According to Meep, on r2SCAN+rVV10, Tb3As2S (Immm) has an ER of the wire-grid polarizer (WGP) at 193 nm of 26.4 dB and a transmission of the wire grid at 193 nm of 29 %. At the Meep, on r2SCAN level, Sn3Ge (P-4m2) shows an ER of the wire-grid polarizer (WGP) at 193 nm of 7.3 dB and a transmission of the wire grid at 193 nm of 27 %. According to Meep, on r2SCAN+rVV10, TaNb4C4 (I4/m) has an ER of the wire-grid polarizer (WGP) at 193 nm of 26.0 dB and a transmission of the wire grid at 193 nm of 30 %. At the Meep, on r2SCAN+rVV10 with the gap of HSE06 level, K2Bi8Se13 (C2/m) shows an ER of the wire-grid polarizer (WGP) at 193 nm of 3.9 dB and a transmission of the wire grid at 193 nm of 18 %. According to Meep, on PBEsol, fcc copper (gap: HSE06, wavelength: 193, period: 100, width: 30, height: 150) has an ER of the wire-grid polarizer (WGP) at 193 nm of 10.7 dB and a transmission of the wire grid at 193 nm of 23 %. According to Meep, on r2SCAN, LuIrSn (P-62m) (gap: HSE06, wavelength: 193, period: 100, width: 30, height: 150) has an ER of the wire-grid polarizer (WGP) at 193 nm of 19.2 dB and a transmission of the wire grid at 193 nm of 30 %. At the Meep, on r2SCAN level, Sc3IrAl3Si2 (P-62m) (gap: HSE06, wavelength: 193, period: 100, width: 30, height: 150) shows an ER of the wire-grid polarizer (WGP) at 193 nm of 20.7 dB and a transmission of the wire grid at 193 nm of 32 %. According to Meep, on r2SCAN with the gap of HSE06, La4Ga6O15 (Ima2) has an ER of the wire-grid polarizer (WGP) at 193 nm of 9.3 dB and a transmission of the wire grid at 193 nm of 54 %. According to Meep, on r2SCAN, μ-Nb6Co7 (R-3m) has an ER of the wire-grid polarizer (WGP) at 193 nm of 15.9 dB and a transmission of the wire grid at 193 nm of 33 %. At the Meep, on r2SCAN level, Mg2Ga5 (I4/mmm) shows an ER of the wire-grid polarizer (WGP) at 193 nm of 4.5 dB and a transmission of the wire grid at 193 nm of 27 %. According to Meep, on r2SCAN, YMgCo2Ni2 (Imm2) has an ER of the wire-grid polarizer (WGP) at 193 nm of 11.2 dB and a transmission of the wire grid at 193 nm of 28 %. According to Meep, on r2SCAN, Ti3GaC (Cmcm) has an ER of the wire-grid polarizer (WGP) at 193 nm of 22.4 dB and a transmission of the wire grid at 193 nm of 33 %. At the Meep, on r2SCAN+U with the gap of HSE06 level, α-manganese(II) molybdate (gap: HSE06, wavelength: 193, period: 100, width: 30, height: 150) shows an ER of the wire-grid polarizer (WGP) at 193 nm of 38.8 dB and a transmission of the wire grid at 193 nm of 27 %. According to Meep, on r2SCAN+rVV10, GaSnBi (I4mm) has an ER of the wire-grid polarizer (WGP) at 193 nm of 3.4 dB and a transmission of the wire grid at 193 nm of 28 %. At the Meep, on r2SCAN level, HfMn3Pd12 (P4/mmm) shows an ER of the wire-grid polarizer (WGP) at 193 nm of 11.1 dB and a transmission of the wire grid at 193 nm of 25 %. According to Meep, on r2SCAN, HoMn2Si2 (I4/mmm) has an ER of the wire-grid polarizer (WGP) at 193 nm of 26.8 dB and a transmission of the wire grid at 193 nm of 28 %. According to Meep, on r2SCAN, Tb2Rh3Sn5 (Cmc21) has an ER of the wire-grid polarizer (WGP) at 193 nm of 18.9 dB and a transmission of the wire grid at 193 nm of 31 %. At the an index that was given by hand level, RbCu2TaTe4 (Ama2) (gap: HSE06, wavelength: 193, period: 100, width: 30, height: 150) (remark: with an index that was given by hand) shows an ER of the wire-grid polarizer (WGP) at 193 nm of 20.3 dB, a transmission of the wire grid at 193 nm of 27 %, a n (film, λ = 193 nm) of 1.64 and an extinction coefficient k of the film at 193 nm of 1.64. At the Meep, on r2SCAN+U level, Cu3ZnV4O14 (P1) (gap: own, wavelength: 193, period: 100, width: 30, height: 150) shows an ER of the wire-grid polarizer (WGP) at 193 nm of 23.7 dB and a transmission of the wire grid at 193 nm of 28 %. According to Meep, on PBEsol, rock-salt YAs (Fm-3m) (gap: HSE06, wavelength: 193, period: 100, width: 30, height: 150) has an ER of the wire-grid polarizer (WGP) at 193 nm of 20.7 dB and a transmission of the wire grid at 193 nm of 30 %. At the Meep, on r2SCAN with the gap of HSE06 level, Na2Er2B2TeO10 (P21/c) shows an ER of the wire-grid polarizer (WGP) at 193 nm of 7.0 dB and a transmission of the wire grid at 193 nm of 63 %. At the Meep, on r2SCAN with the gap of HSE06 level, Bi4GeS7 (P-3m1) shows an ER of the wire-grid polarizer (WGP) at 193 nm of 9.8 dB and a transmission of the wire grid at 193 nm of 25 %. At the Meep, on r2SCAN+U with the gap of HSE06 level, Ca3YMn3O3(BO3)4 (Pm) shows an ER of the wire-grid polarizer (WGP) at 193 nm of 5.5 dB and a transmission of the wire grid at 193 nm of 69 %. According to Meep, on r2SCAN, Ti4ZnN2 (Cmcm) has an ER of the wire-grid polarizer (WGP) at 193 nm of 23.0 dB and a transmission of the wire grid at 193 nm of 28 %.